DFT results

| Formula | Case | Theory | Remark | Result |
|---|---|---|---|---|
| CH3C(CH3)CH3 on Ru(0001) | - | optB88-vdW//rev-vdW-DF2 | the same calculation in rev-vdW-DF2 missed its lab check | formation energy referenced to gas-phase CH4 and H2 2.00 eV |
| a-InGaZnO4 cooled at a rate of 3 × 10¹² K/s | Ga atom (bonded to 4 O; 3.69 Å from the defect) at an O vacancy holding one H (charge +1; as H on metal; the missing O was bonded to 1 Ga and 2 Zn; nearest metals Ga at 1.5 Å, Zn at 2.0 Å, Zn at 2.6 Å, Ga at 2.9 Å and Ga at 2.9 Å) | r²SCAN | such values missed their lab check; a learned potential made the glass; includes a lasting rearrangement of the glass; the sign means little, as η is near 1 | ⁷¹Ga quadrupolar coupling constant C_Q -9.7 MHz; EFG asymmetry parameter η 0.98 |
| hexagonal La2O3 | vacant lanthanum site (Va_La), net spin moment: 1 μB for charge -2, 0 μB for charge -3 | r2SCAN + one-dimensional multiphonon theory with HSE06 coupling | one charge is never the lowest (negative U); the host also self-traps holes; from an extrapolated curve; near or past the s-wave limit, so it only shows fast capture; such values missed their lab check badly, and real capture can be far faster | direct nonradiative multiphonon hole capture cross section at room temperature, initial charge state -3 3.9e-14 cm² |
| gaseous Zn(CF3) | name: (trifluoromethyl)zinc | ωB97X-D3(BJ) | - | vibrational zero-point energy 0.344 eV; lowest harmonic vibrational frequency 164 cm^-1; maximum harmonic vibrational wavenumber 1094 cm^-1 |